First-principles data

Dissolved Nb in VN (P-6m2) (rich limits set by the pure elements or spontaneous vacancies, ignoring other compounds) was studied in optB86b-vdW on r²SCAN geometries (remark: the same calculation in r2SCAN missed its lab check), where its equilibrium activation energy of diffusion by V vacancies, from its most stable site (V-rich) equals 7.07 eV and its equilibrium activation energy of diffusion by V vacancies, from its most stable site (N-rich) equals 4.34 eV.